Computed values

Within DFT-LDA, Cd2ZnS2Se (I-4m2, tetragonal) (-0.5% biaxial strain in the (001) plane) is found to have a strain-induced change in total energy of 0.210 meV atom⁻¹ and an average in-plane normal stress (+ tensile, − compressive) of -0.292 GPa. Ge5SiN8 (R-3m, rhombohedral) (-2.4% uniaxial strain along [1-100]) was studied in DFT (PBEsol), where its strain-induced change in total energy equals 8.381 meV atom⁻¹ and its applied uniaxial stress (σ > 0 for tension) equals -11.35 GPa. Within PET-OMat-S (machine-learned potential), body-centered cubic W (-3% biaxial strain in the (001) plane) is found to have a strain-induced change in total energy of 50.56 meV atom⁻¹ and an average in-plane normal stress (+ tensile, − compressive) of -16.91 GPa. demicheleite-(Cl) (BiSCl) (+3% biaxial strain in the (001) plane, other dimensions held) was studied in PBE+D3(BJ), where its strain-induced change in total energy equals 7.948 meV atom⁻¹ and its average in-plane normal stress (+ tensile, − compressive) equals 1.630 GPa. Within PET-OMat-S (machine-learned potential), Sc2AlN3 (Immm, orthorhombic) (+1% biaxial strain in the (001) plane) is found to have a strain-induced change in total energy of 3.116 meV atom⁻¹ and an average in-plane normal stress (+ tensile, − compressive) of 4.655 GPa. Ni2GeSi (P2_1/m, monoclinic) (+2.4% uniaxial strain along [100]) was studied in CHGNet 0.3.0 (machine-learned potential), where its strain-induced change in total energy equals 1.297 meV atom⁻¹ and its applied uniaxial stress (σ > 0 for tension) equals 1.364 GPa. Within rigid-ion Morse (force field), cubic perovskite BaTiO3 (+4.5% uniaxial strain along [001], other dimensions held) is found to have a strain-induced change in total energy of 15.95 meV atom⁻¹ and an applied uniaxial stress (σ > 0 for tension) of 8.239 GPa. Within DFT (PBE), InGaAlP3 (P3m1, trigonal) (-2.25% uniaxial strain along [1-100], other dimensions held) is found to have a strain-induced change in total energy of 5.001 meV atom⁻¹ and an applied uniaxial stress (σ > 0 for tension) of -3.116 GPa. tetragonal SiS2 (I-42d) (+1.6% biaxial strain in the (001) plane) was studied in DFT (PBE), where its strain-induced change in total energy equals 0.777 meV atom⁻¹ and its average in-plane normal stress (+ tensile, − compressive) equals 0.396 GPa. Within DFT (PBEsol), HfZrO4 (P-4m2, tetragonal) (-0.8% biaxial strain in the (001) plane) is found to have a strain-induced change in total energy of 2.844 meV atom⁻¹ and an average in-plane normal stress (+ tensile, − compressive) of -4.871 GPa. La2Sb (I4/mmm, tetragonal) (+1% biaxial strain in the (001) plane) was studied in PET-OMat-S (machine-learned potential), where its strain-induced change in total energy equals 1.561 meV atom⁻¹ and its average in-plane normal stress (+ tensile, − compressive) equals 0.740 GPa. Within rigid-ion Morse (force field), BaSr2Ge3O9 (P4/mmm, tetragonal) (+3% biaxial strain in the (110) plane) is found to have a strain-induced change in total energy of 25.05 meV atom⁻¹ and an average in-plane normal stress (+ tensile, − compressive) of 11.10 GPa. Within PET-OMat-S (machine-learned potential), Ag12Sn3Sb (Pmm2, orthorhombic) (+1.6% uniaxial strain along [001]) is found to have a strain-induced change in total energy of 0.731 meV atom⁻¹ and an applied uniaxial stress (σ > 0 for tension) of 0.702 GPa. AlNbN2Br2 (Pm) (+1% biaxial strain in the (100) plane, other dimensions held) was studied in PBE+D3(BJ), where its strain-induced change in total energy equals 3.211 meV atom⁻¹ and its average in-plane normal stress (+ tensile, − compressive) equals 3.035 GPa. Sr2HfZrN4 (C2/m, monoclinic) (+1.5% uniaxial strain along [100]) was studied in PET-OMat-S (machine-learned potential), where its strain-induced change in total energy equals 2.876 meV atom⁻¹ and its applied uniaxial stress (σ > 0 for tension) equals 4.213 GPa. Within DFT-LDA, Zn2SeTe (R3m, rhombohedral) (+1% uniaxial strain along [0001]) is found to have a strain-induced change in total energy of 0.712 meV atom⁻¹ and an applied uniaxial stress (σ > 0 for tension) of 0.941 GPa. wurtzite AlSb (-2.25% biaxial strain in the (10-10) plane) was studied in DFT-LDA, where its strain-induced change in total energy equals 10.87 meV atom⁻¹ and its average in-plane normal stress (+ tensile, − compressive) equals -2.781 GPa. Within DFT-LDA, hexagonal diamond Si (P63/mmc) (+0.5% uniaxial strain along [1-100]) is found to have a strain-induced change in total energy of 0.267 meV atom⁻¹ and an applied uniaxial stress (σ > 0 for tension) of 0.876 GPa. GeSi2 (P3m1) (-2.4% biaxial strain in the (11-20) plane) was studied in Tersoff (force field), where its strain-induced change in total energy equals 15.19 meV atom⁻¹ and its average in-plane normal stress (+ tensile, − compressive) equals -5.014 GPa. Within PET-OMat-S+D3(BJ) (machine-learned potential), CuBr-IV (P4/nmm, tetragonal) (+0.75% biaxial strain in the (001) plane) is found to have a strain-induced change in total energy of 0.394 meV atom⁻¹ and an average in-plane normal stress (+ tensile, − compressive) of 0.402 GPa. A 2D sheet of SrZrTe6 (+3.6% biaxial strain in its plane) was studied in DFT (PBEsol) (remark: doubtful), where its strain-induced change in total energy equals 31.40 meV atom⁻¹. stishovite (SiO2) (P4_2/mnm, tetragonal) (+1.5% shear strain between [110] and [001]) was studied in DFT (PBEsol), where its strain-induced change in total energy equals 1.326 meV atom⁻¹ and its shear component of the stress tensor equals 3.622 GPa. Within rigid-ion Morse (force field), rutile SnO2 (+1.5% biaxial strain in the (001) plane) is found to have a strain-induced change in total energy of 6.648 meV atom⁻¹ and an average in-plane normal stress (+ tensile, − compressive) of 5.805 GPa. Within DFT-LDA, Cd3F2Br2Cl2 (Fmmm, orthorhombic) (+0.5% uniaxial strain along [001]) is found to have a strain-induced change in total energy of 0.114 meV atom⁻¹ and an applied uniaxial stress (σ > 0 for tension) of 0.256 GPa. α-TiNBr (-4.5% uniaxial strain along [001], other dimensions held) was studied in vdW-DF-C09, where its strain-induced change in total energy equals 6.704 meV atom⁻¹ and its applied uniaxial stress (σ > 0 for tension) equals -2.961 GPa. Within DFT (PBEsol), HfSn3O8 (Pmmm, orthorhombic) (+1.5% biaxial strain in the (010) plane) is found to have a strain-induced change in total energy of 8.142 meV atom⁻¹ and an average in-plane normal stress (+ tensile, − compressive) of 7.216 GPa. Within DFT-LDA, a 2D sheet of MoS2 (+1.2% biaxial strain in its plane) is found to have a strain-induced change in total energy of 4.578 meV atom⁻¹ and an average in-plane stress (tensile positive) of 2.112 N/m. Li2TaNbO6 (C2) (+0.75% biaxial strain in the (001) plane) was studied in SevenNet-0 (machine-learned potential), where its strain-induced change in total energy equals 0.902 meV atom⁻¹ and its average in-plane normal stress (+ tensile, − compressive) equals 1.530 GPa. BaSrHf2O6 (P4/mmm) (+3% biaxial strain in the (001) plane) was studied in r2SCAN+rVV10, where its strain-induced change in total energy equals 29.18 meV atom⁻¹ and its average in-plane normal stress (+ tensile, − compressive) equals 10.66 GPa. HfTiS4 (P-3m1) (+2.4% uniaxial strain along [0001], other dimensions held) was studied in PBE+D3(BJ), where its strain-induced change in total energy equals 1.266 meV atom⁻¹ and its applied uniaxial stress (σ > 0 for tension) equals 1.002 GPa. YScInN3 (I4mm) (+4.5% biaxial strain in the (110) plane, other dimensions held) was studied in PET-OMat-S (machine-learned potential), where its strain-induced change in total energy equals 50.29 meV atom⁻¹ and its average in-plane normal stress (+ tensile, − compressive) equals 11.57 GPa. CdPTe3 (R-3, rhombohedral) (+5.4% shear strain between [1-100] and [11-20]) was studied in rev-vdW-DF2, where its strain-induced change in total energy equals 5.394 meV atom⁻¹ and its shear component of the stress tensor equals 1.058 GPa.